Calculated properties

formula	symmetry	system	lab value	method	remark	result
AlSc₃N₄	I4/mmm	-	-	DFT-LDA	doubtful: the gap is so narrow that the bands may be inverted	hole effective mass (harmonic mean over directions) 0.300 mₑ
HfSiC₂	P3m1	under biaxial strain of +1.6% in the (0001) plane	-	revPBE	-	hole effective mass (harmonic mean over directions) 2.325 mₑ; E_strained − E_unstrained 4.977 meV per atom; mean biaxial stress (tension positive) 3.639 GPa
Na₂Se	Fm-3m	cell parameters taken from Na₂S	-	PBE+D3(BJ)	doubtful	hole effective mass (harmonic mean over directions) 0.750 mₑ
zinc-blende InP	F-43m	-1.5% uniaxial strain along [001]	unstrained InP (F-43m): hole mass = 0.56 m_e (300 K)	rev-vdW-DF2	doubtful: the gap is so narrow that the bands may be inverted	hole effective mass (harmonic mean over directions) 0.065 mₑ
6H-SiC	P63mc	-	hole mass = 1 m_e (6H)	DFT (PBE)	-	hole effective mass (harmonic mean over directions) 0.640 mₑ
Mg₂CaSb₂	P-3m1	at p = 2 GPa	-	GLLB-SC	-	hole effective mass (harmonic mean over directions) 0.260 mₑ
Al₃PSb₂	I-4m2	[001]–[100] shear strain: +3.38%	-	revPBE+D3(BJ)	-	hole effective mass (harmonic mean over directions) 0.220 mₑ
zincblende AlAs	-	-	shear modulus = 42.4 GPa, Young's modulus = 116 GPa, C11 = 119.9 GPa (zincblende), C12 = 57.5 GPa (zincblende), C44 = 59 GPa	DFT (PBEsol)	-	hole effective mass (harmonic mean over directions) 0.230 mₑ; G_VRH 39.41 GPa; E_VRH 100.1 GPa; elastic stiffness c11 107.8 GPa; elastic stiffness c12 54.60 GPa; elastic stiffness c44 51.27 GPa
rock-salt SrSe	Fm-3m	-0.8% uniaxial strain along [110]	-	DFT-LDA	-	hole effective mass (harmonic mean over directions) 0.381 mₑ; E_strained − E_unstrained 0.409 meV per atom; applied uniaxial stress (σ > 0 for tension) -0.566 GPa
GaAl2N3	I4/mmm	+3% uniaxial strain along [100]	-	DFT-LDA	doubtful	hole effective mass (harmonic mean over directions) 0.562 mₑ
rock-salt CaO	Fm-3m	-	-	DFT (PBE)	-	hole effective mass (harmonic mean over directions) 0.866 mₑ
PdLi₂O₂	Immm	-0.75% uniaxial deformation along [010]	-	LAK	doubtful	hole effective mass (harmonic mean over directions) 2.403 mₑ
AuScC	P6₃mc	-	-	LAK	-	hole effective mass (harmonic mean over directions) 0.396 mₑ
MgZnAl4O8	F-43m	-	-	AM05	doubtful	hole effective mass (harmonic mean over directions) 1.051 mₑ
cubic ZnS	-	-	hole mass = 0.59 m_e (zincblende, 300 K)	revPBE+D3(BJ)	-	hole effective mass (harmonic mean over directions) 0.377 mₑ
InNaSe₂	R-3m	cell parameters taken from NaInS₂	-	DFT-LDA	-	hole effective mass (harmonic mean over directions) 0.582 mₑ
C	Fd-3m	under biaxial strain of -1% in the (001) plane	unstrained C (diamond, Fd-3m): hole mass = 0.75 m_e (Hall effective mass)	GLLB-SC	-	hole effective mass (harmonic mean over directions) 0.335 mₑ
wurtzite MgTe	-	-	-	DFT (PBE)	-	hole effective mass (harmonic mean over directions) 0.461 mₑ
AlGaP₂	P3m1	-	-	PBEsol+D3	-	hole effective mass (harmonic mean over directions) 0.321 mₑ
antiperovskite AuK₃O	-	under biaxial strain of -1.5% in the (001) plane	-	DFT (PBEsol)	doubtful	hole effective mass (harmonic mean over directions) 1.831 mₑ
PdK₂C₂	P-3m1	-	-	DFT (PBE)	doubtful	hole effective mass (harmonic mean over directions) 0.719 mₑ
zincblende GaP	F-43m	at p = 2 GPa	GaP (sphalerite, F-43m) at ambient pressure: hole mass = 0.67 m_e	PW91	-	hole effective mass (harmonic mean over directions) 0.213 mₑ
ZnSiN₂	R-3m	(0001) biaxial strain, ε∥ = +1.6%, ε⊥ = 0	-	DFT-LDA	-	hole effective mass (harmonic mean over directions) 0.671 mₑ
Li₃As	P6₃/mmc	cell parameters taken from Li₃P	-	TASK	-	hole effective mass (harmonic mean over directions) 0.635 mₑ
cristobalite-type BPO4	I-4	-	-	optB86b-vdW	doubtful	hole effective mass (harmonic mean over directions) 3.704 mₑ
AlGaSb₂	P-4m2	-	-	r2SCAN meta-GGA	-	hole effective mass (harmonic mean over directions) 0.140 mₑ
Al₂AsSb	P-4m2	-	-	DFT-LDA	-	hole effective mass (harmonic mean over directions) 0.174 mₑ
CuPt-ordered GaInP₂	R3m	-	-	DFT (PBEsol)	-	hole effective mass (harmonic mean over directions) 0.159 mₑ; G_VRH 39.84 GPa; E_VRH 101.3 GPa; elastic stiffness c11 131.7 GPa; elastic stiffness c12 45.95 GPa
Al₄AsSb₃	P-4m2	-	-	DFT (PBEsol)	-	hole effective mass (harmonic mean over directions) 0.181 mₑ; G_VRH 30.64 GPa; E_VRH 78.07 GPa; elastic stiffness c11 104.7 GPa; elastic stiffness c12 25.27 GPa
AlGa₂ScN₄	P-4m2	-	-	DFT (PBE)	-	hole effective mass (harmonic mean over directions) 0.911 mₑ
rocksalt BaTe	-	-0.75% uniaxial deformation along [110]	-	rSCAN	-	hole effective mass (harmonic mean over directions) 0.407 mₑ; E_strained − E_unstrained 0.307 meV per atom; applied uniaxial stress (σ > 0 for tension) -0.281 GPa
HfGeO₄	I4₁md	-	-	DFT (PBE)	-	hole effective mass (harmonic mean over directions) 1.808 mₑ; mixing enthalpy with respect to P42/mnm GeO₂ and P42/mnm HfO₂ 83.25 meV per atom